Calculated properties

| crystal | symmetry | case | method | remark | result |
|---|---|---|---|---|---|
| cubic Y2O3 | - | (Al_Y–Ge_Y) defect complex, charge -1, C1 symmetry, local vibrational mode: the 3rd highest of 3 found about its light atoms, mostly of atoms other than the defect's Al | HSE06 at r2SCAN's lattice | its lab check passed, but had no case like this; may lie within the host's longitudinal optical band | harmonic wavenumber 629 cm-1 |
| ordered Ga0.5Al0.5Sb | P-4m2, no. 115 | Si_Al defect, an ordered alloy | HSE06 | this method missed its lab check | highest stable charge 1 e; lowest stable charge 0.00 e |
| the gas-phase dissociation Pd(MeCp)(allyl) → Pd(allyl) + MeCp | - | - | r2SCAN-D4//ωB97X-D3(BJ) | not checked against measurements | bond dissociation energy at 0 K 3.17 eV |
| HF-containing peracetic acid (aq) oxidation of the Si-Ge bond of SiH2(GeH3)-GeH3 (SiGe cluster model) | - | 3 further explicit waters, etchant at 1 mol/L, its parts already together, an alternative to the lowest path found, multistep oxidation | r2SCAN-D4/SMD//B3LYP-D4 | this method missed its lab check; rough, as a constrained structure stands in for a saddle; ωB97M-V's barriers for Ge and SiGe are far above those from measured etch rates | Gibbs energy barrier at 25 °C (largest rise from the reactants or any minimum reached first) 86.4 kJ/mol |
| monoclinic HfO2 | P21/c, no. 14 | Hf-site vanadium, charge -2, spin 3/2, about C1 symmetry, nucleus: O with 3 Hf at 2.09 to 2.21 Å and 1 V at 2.28 Å, 2.28 Å from the atom with the most spin | r2SCAN on HSE06 geometries | in a test radical the isotropic part was over 25% off the all-electron value | isotropic ¹⁷O hyperfine coupling a -3.20 MHz; axial ¹⁷O hyperfine coupling b (A∥ = a + 2b) 0.60 MHz |
| wurtzite GaN | P63mc, no. 186 | (Ca_Ga–Be_i) defect complex, charge +1, C1 but nearly Cs symmetry, local vibrational mode: the 2nd highest of 9 found about its light atoms | HSE06 at r2SCAN's lattice | further local modes may be missing | harmonic wavenumber 841 cm-1 |
| diamond(100)-(2×1):H, one H per dimer carbon atom | - | etch step (*C)2(*CH)CH + HF(g) → (*C)(*CH)CHF + *CH (HF breaking the C-C back bond), 1.01 nm² cell | HSE06-D3(BJ)//r2SCAN+rVV10 with a ωB97M-V cluster correction | not checked against measurements | adsorption energy before reaction (negative if bound) -0.09 eV; reaction energy (from the separated reactants to the product) 3.43 eV |
| SiHOC(CF3)(CHC(CF3)(O)) adsorbed on Ir(100) | - | - | rev-vdW-DF2 | - | net Bader charge on the adsorbate 0.06 e; work function change on adsorption (one adsorbate per 1.86 nm²) 0.10 eV; highest harmonic wavenumber of the adsorbate 3060 cm-1 |
| corundum (Al2O3) | - | (Ga_Al–La_Al) defect complex, charge -1, spin 1/2, about C1 symmetry, nucleus: Al with 6 O at 1.84 to 1.98 Å, 3.67 Å from the atom with the most spin | PBEsol on HSE06 geometries | this charge is never the stable one | net spin on the atom (in its Voronoi cell) 0.002 electrons |
| GaAs | F-43m, no. 216 | Cd_Ga at the Ga core of the 90° Shockley partial dislocation, Burgers vector 1/6⟨112⟩, line along ⟨110⟩, glide plane (111), core structure: glide set, with the double-period reconstruction, one defect per 16.0 Å of line | r²SCAN | this method missed its lab check in Si; includes the potential of a charged line, which depends on the cell | binding energy to the dislocation (positive if they attract, Fermi level 0.21 eV above the valence band) 0.87 eV; binding energy to the dislocation (positive if they attract, Fermi level 0.82 eV above the valence band) 0.23 eV |
| pristine CoSi2(111) terminated by a complete Si–Co–Si triple layer | - | surface Si atom (bonded to 3 Co and Si, and to Si of the adsorbate; level with the adsorbate-free surface's top heavy atom) beside reacted SiI4 (split into I2Si (on Co and Si) and 2 × I (on Co and Si)), coverage 0.91 per nm² | r2SCAN on r2SCAN+rVV10 geometries | other products may be lower | Bader charge of Si (ground state) 0.57 e; Bader charge of Si (with the core hole, counting its charge) -0.52 e |
| Re at an Ta site in a-Ta40W35Si25 | - | mean over sites | r²SCAN | not checked against measurements; a learned potential made the glass; only 2 sites gave a value | substitution energy (against bulk Re and bulk Ta) 0.37 eV |
| adsorbate-free MgO(100) | - | reaction Mg(SCH3)* + CH3SH(g) → Mg(SCH3)2* + H* (on O) at a top Mg atom (originally bonded to 5 O), 1.41 nm² cell | r2SCAN+rVV10 | not checked against measurements; a state may be metastable | reaction energy of the ligand's uptake -0.21 eV |
| SiC | F-43m, no. 216 | Ta_Si substitutional defect in the Si core of a pure-edge Lomer dislocation, Burgers vector 1/2⟨110⟩, line along ⟨110⟩, glide plane (001), core structure: 5/7 ring, one defect per 12.3 Å of line | dielectric-dependent r2SCAN hybrid on r2SCAN geometries | the same calculation in r2SCAN missed its lab check in Si; the crystal between the cell's cores is strongly sheared | binding energy to the dislocation (positive if they attract, charge +1) 1.49 eV |
| I adsorbed on the Si-terminated (112) surface of tetragonal WSi2 with 18.5 preadsorbed W atoms per nm² | - | 1.24 nm² cell | rev-vdW-DF2 | the layer is metastable | net Bader charge on the adsorbate -0.42 e; work function change on adsorption -0.14 eV; highest harmonic wavenumber of the adsorbate 127 cm-1 |
| aqueous cleavage of the Sn-O bond of Sn(OH)3-OIn(OH)2(H2O) (a cluster model of an oxide of In, Ga, Zn or Sn, such as IGZO or ITO) by oxalic acid | - | 3 further explicit waters, etchant at 1 mol/L, a path on which the metal first binds the new group | ωB97M-V/C-PCM//B3LYP-D4 | this method missed its lab check; the change with temperature is unreliable; the metal has fewer neighbors than in many solids, so may react far more easily than its film; the metal may hold too few waters; ωB97M-V's barriers on metals are below measured ones; forms with a further bridge, which can be much lower, were left out | log10 of the Eyring rate per bond in s⁻¹ (80 °C, 1 mol/L of etchant) 4.1 |
| SiH3CH3* → CH3* + SiH3* on C54-TiSi2(111) (Si-terminated) with 5.9 I/nm² preadsorbed | - | 1.36 nm² cell | r2SCAN+rVV10//rev-vdW-DF2 | the same calculation in rev-vdW-DF2 missed its lab check on clean surfaces' barriers; the layer has a lower arrangement that the search missed; DFT didn't follow the whole path | activation barrier from the adsorbed reactant 1.65 eV; energy of the transition state relative to the gas-phase reactant 1.37 eV |
| reaction of adsorbed CH3CH2OH with adsorbed Br to give adsorbed CH3CH2O and adsorbed HBr on Mo(110) pre-covered with 5.3 Br atoms per nm² | - | 1.12 nm² cell | rev-vdW-DF2 | this method missed its lab check on clean surfaces' barriers; the layer rearranges into a higher form than its reference, and a lower one may exist | activation barrier from the separately adsorbed reactants 1.12 eV; reverse activation barrier from the separately adsorbed products 0.31 eV; energy of the transition state less that on the clean surface, both relative to the gas 0.60 eV |
| Mn diffusion along the coincidence interface of Cu(111) with two sheets of graphene | - | matched at 12:13 surface cells, rotated by 16.1°, graphene strained by -1.5% and -1.5% | rev-vdW-DF2 | the same calculation in r2SCAN missed its lab check; an idealized interface | energy of the substitutional Mn above the most stable state of Mn there 0.00 eV; energy of the pair of substitutional Mn and a vacancy on Cu sites above the most stable state of Mn there 0.80 eV; energy of the Mn interstitial or interstitialcy above the most stable state of Mn there 0.93 eV |
| a-In-Ga-O (cation ratio In:Ga = 2:1) | - | O atom (bonded to 1 In and 2 Ga; 3.94 Å from the defect) at interstitial H (charge -1; as a hydroxyl; nearest metals Ga at 2.6 Å, In at 2.7 Å, In at 2.7 Å, In at 2.8 Å and Ga at 3.0 Å) | HSE06 on r2SCAN geometries | such values missed their lab check; a learned potential made the glass; it may ionize in a larger cell; metals trap two of the electrons, and in HSE06 such forms are almost never as stable as charge +1 | quadrupole coupling C_Q of ¹⁷O 3.45 MHz |
| Si2N2O | Cmc21, no. 36 | (Al_Si–V_N) defect complex, in its lowest form at each charge | r²SCAN | the pair may not be bound; not checked against measurements | relaxation volume (charge -2, Fermi level at the valence band top) 11.8 Å³; relaxation volume (charge -2, Fermi level at the conduction band bottom) -9.5 Å³; slope of the formation energy with tensile biaxial strain in the (001) plane (charge -2, Fermi level at the valence band top) -301 meV/%; slope of the formation energy with tensile strain under uniaxial stress along [100] (charge -2, Fermi level at the valence band top) -121 meV/% |
| rutile GeO2 | - | Bi_Ge defect | HSE06 | this method missed its lab check | highest stable charge 1 e; lowest stable charge -1 e |
| TiAl3 | I4/mmm, no. 139 | chemical (antisite) disorder, D022 structure, long-range order parameter 0.50, where 1 is ordered and 0 random, begun with parallel moments | PBEsol | a cell changed shape, which a film might not allow; relaxed without spin | density of states at the Fermi level 0.57 states/(eV atom); energy above the perfect crystal 0.164 eV/atom |
| isolated slab with 6 metal-atom layers built from bulk non-polar Pbcn Hf0.5Zr0.5O2 in the (100) orientation | - | indexed on a 4.9 × 5.7 × 5.2 Å cell, Hf and Zr in alternate planes, with 1 HF taken up on each face per 30 Å² cell | HSE06 on r2SCAN+rVV10 geometries | not checked against measurements; sensitive to the arrangement of H; the k-mesh can miss a band edge | ionisation energy (mean of both faces) 8.89 eV; electron affinity (mean of both faces) 2.83 eV; calculated band gap (counting any surface states) 6.07 eV |